Calculated properties

CaLa3Pt8 (space group Cm), K substituting for La (next to 1 Ca, 3 La and 12 Pt), 1 in 9 | rMS-RPBEl | DOS near E$_F$ (about ±0.4 eV) 0.554 states/eV per atom
AlC$_3$Ta$_2$Zr$_2$ (space group P3m1), neutral Al on the Ta site (Al$_{Ta}$) (site 4 of 4), 48-site supercell | r2SCAN meta-GGA | avg. 1NN radial relaxation around the defect (+ outward, − inward) -0.027 Å | maximum host-atom displacement 0.060 Å
Hf2CrN3 (space group I4/mmm), (001) surface, 13.1 Å film | HSE06 hybrid DFT (remark: doubtful: it includes the strain energy of another functional's geometry) | E$_{surf}$ 1.1 J m⁻²
Al$_3$As$_2$GaIn$_2$P$_4$ (space group Cm) | LAK (remark: doubtful: it includes the strain energy of another functional's geometry) | excess enthalpy over a mechanical mixture of Cm In$_5$GaP$_4$As$_2$ and Cm Al$_5$GaP$_4$As$_2$ 13.55 meV atom⁻¹
AgIn$_5$ (space group I4/mcm), Sn replacing In (Sn$_{In}$) (9-fold site), 1/20 substitution | r2SCAN meta-GGA (remark: doubtful) | substitution energy E$_{sub}$ 0.4 eV
cubic boron nitride, Ga replacing B (Ga$_{B}$), 1/27 substitution | r²SCAN0 | calculated largest E$_g$ near the Fermi energy 6.691 eV | calculated occupied-unoccupied gap 6.691 eV; vs observed: undoped BN (zincblende, F-43m): band gap 6.4 eV (300 K)
STe$_2$Y$_2$ (space group R3m) | rev-vdW-DF2 | cell volume per atom 31 Å³ per atom
CuInS$_2$ (copper indium sulfide) (space group Pna2$_1$) | r2SCAN meta-GGA | hole conductivity effective mass (directional harmonic mean) 0.272 m₀; vs observed: CuInS2 (roquesite, I-42d): hole mass 1.3 m_e (Hall effect)
CLa$_6$N$_2$ (space group P$\bar{1}$), (110) surface, 9.2 Å slab | HSE06 hybrid DFT | WF 2.6 eV
Fe3CoPt4 (space group P4/mmm), (110) surface, 7.6 Å film | r2SCAN meta-GGA | DOS near E$_F$ (about ±0.2 eV) 0.832 states/eV per atom | spin polarization near E$_F$ -59.27 % | maximum local spin moment 3.465 Bohr magnetons
Nb$_2$Rh$_3$Zn (space group P4/mmm), (110) surface, 8.1 Å slab | r²SCAN+SOC | WF 4.5 eV
Al$_2$Mn (space group Fddd), (010) surface, 9.8 Å slab | GGA-PBEsol | DOS near E$_F$ (about ±0.2 eV) 0.553 states/eV per atom | spin polarization near E$_F$ -64.60 % | maximum local spin moment 2.537 Bohr magnetons
PtSTe (space group C2/m), neutral S on the Pt site (S$_{Pt}$), 36-atom supercell, elemental reference states | rev-vdW-DF2 (remark: doubtful: it includes the strain energy of another functional's geometry) | defect formation enthalpy ΔH$_f$ 1.5 eV
MnPd12Au3 (space group P4/mmm) | OFR2 | DOS near E$_F$ (about ±0.4 eV) 1.165 states/eV per atom | maximum local spin moment 4.014 Bohr magnetons
Mo$_3$S$_2$Se$_4$, As replacing S (As$_{S}$) (site 2 of 2) in a sheet, with 16.7% arsenic | GGA-PBEsol (remark: doubtful) | ionisation energy 5.3 eV
Mn4Co3Ni (space group I4/mmm), (100) surface, 4.0 Å film | HSE06 hybrid DFT | net spin moment 2.9 μB per atom
FeRbSe$_2$ (space group C2/c), neutral Se monovacancy (V$_{Se}$), 32-atom supercell, elemental reference states | DFT-LDA (remark: doubtful: it includes the strain energy of another functional's geometry) | defect formation enthalpy ΔH$_f$ 2.3 eV
ordered MoS$_{1.75}$Te$_{0.25}$ (space group P3m1), In replacing Mo (In$_{Mo}$) (site 4 of 4), 1/12 substitution | vdW-DF2 (remark: doubtful: it includes the strain energy of another functional's geometry) | substitution energy E$_{sub}$ 3.5 eV
Cu2I3 (space group Cc), Hg substituting for Cu (site 2 of 2), 1 in 12 | HSE06 hybrid DFT | substitution energy E$_{sub}$ -0.7 eV
O$_6$SbScSr$_2$ (space group C2/m) | r2SCAN meta-GGA | lattice constant a 9.831 Å | lattice parameter b 5.685 Å | unit-cell parameter c 5.717 Å
CaPPt (space group P$\bar{6}$m2) | DFT-LDA | DOS near E$_F$ (about ±0.4 eV) 0.410 states/eV per atom
AsBiCa$_2$O$_6$ (space group Cmc2$_1$), Ti replacing Bi (Ti$_{Bi}$), 1/4 substitution | HSE06 hybrid DFT | lattice constant a 8.923 Å | lattice parameter b 12.01 Å | unit-cell parameter c 5.505 Å | mean distance between the dopant and its 4 nearest neighbours 1.941 Å | relative change in volume per atom -1.066 %
CaNiSi$_2$ (space group P6$_3$/mmc) | GGA-PBEsol | c$_{33}$ 105.6 GPa | c$_{44}$ 56.97 GPa | VRH Poisson's ratio 0.240 | longitudinal wave velocity of the polycrystalline aggregate 6.559 km/s | aggregate shear-wave velocity V$_S$ 3.837 km/s | θ$_D$ from the mean sound velocity 494.3 K
AgAuAsPO4 (space group Pm) | HSE06+D3(BJ) | calculated bandgap energy 0.9 eV
A15 AlV$_3$, Nb replacing Al (Nb$_{Al}$), 1/8 substitution | r2SCAN meta-GGA | DOS near E$_F$ (about ±0.4 eV) 1.290 states/eV per atom
B$_4$C$_4$La (space group P$\bar{6}$m2) | HSE06 hybrid DFT | calculated bandgap energy 0.0 eV
δ-Al$_3$Ni$_2$, Sc replacing Al (Sc$_{Al}$) (6-fold site), 1/18 substitution | SCAN | DOS near E$_F$ (about ±0.4 eV) 0.294 states/eV per atom
GaIn$_2$SeTe$_2$ (space group I4mm), (100) surface, 6.3 Å slab | r2SCAN meta-GGA | WF 4.6 eV
AlGaSe$_4$Sr (space group P4/nbm), (101) surface, 7.2 Å slab | HSE12 | CBM depth below vacuum 3.3 eV
CdZn3Se2Te2 (space group P3m1), Sb substituting for Te (next to 3 Cd and 1 Zn), 25% Sb | r2SCAN meta-GGA | calculated occupied-unoccupied gap 0.000 eV
Pb2SeS (space group P4/mmm), Cl substituting for Se, under +0.75% of biaxial strain in the (001) plane, 1 in 8 | DFT-LDA (remark: doubtful: it includes the strain energy of another functional's geometry) | substitution energy E$_{sub}$ -0.5 eV
GeV$_6$W (space group Amm2), neutral vanadium monovacancy (v$_{V}$) (site 1 of 4), 32-site supercell | GGA-PBEsol | DOS near E$_F$ (about ±0.4 eV) 0.987 states/eV per atom